First-principles data

Q: What does SevenNet-l3i5 (machine-learned potential) give for trigonal CdZnO₂ (P3m1, No. 156)?
A: The enthalpy of formation is -1.18 eV/atom.